Calculated properties

PBEsol on HSE06 geometries gives a complex of a Ca substitutional on Ga and a Ca substitutional on Ga in wurtzite GaN (charge -1, spin 1/2, about Cs symmetry, nucleus: Ga with 4 N at 1.93 to 1.95 Å, 4.66 Å from the atom with the most spin, mean of 2 alike) a ⁶⁹Ga nuclear quadrupole coupling eQV_zz/h of -3.14 MHz and a net spin within the atom's Voronoi cell of 0.003 electrons.